Calculations on the bimolecular gas-phase abstraction step GeH3 + SnCl4 → GeH3Cl + SnCl3 with ωB97X-D3(BJ) yield a q_Sn (Hirshfeld, product 1) of 0.51 e, an interatomic distance R(Ge-Cl) of the newly created bond in the second product of 2.15 angstrom, a Mayer bond order between the newly bonded Ge and Cl atoms in the second product of 1.01 and a Hirshfeld charge on Ge in the second product of 0.33 e.